Computed values

formula  space group  functional  result
Pd3PtIn4  R-3m, rhombohedral  r²SCAN  formation enthalpy -0.55 eV atom⁻¹
ZrZnIn  C2/m, monoclinic  r²SCAN  Re(ε) at 633 nm 2.4; ε″(633 nm) 16
Hf4Ru5Sn  P4/mmm, tetragonal  r²SCAN  Vzz(Sn) -7.86 ×10²¹ V/m²; Sn quadrupolar asymmetry parameter ηQ 0.00
AgZnFeF6  P-31c, trigonal  r2SCAN+U shifted to the HSE06 gap  refractive index n (λ → ∞) 1.59; high-frequency dielectric constant 2.52; refractive index n (λ = 589 nm) 1.62; birefringence Δn at long wavelengths 0.014; birefringence (λ = 589 nm) 0.009; Vd 17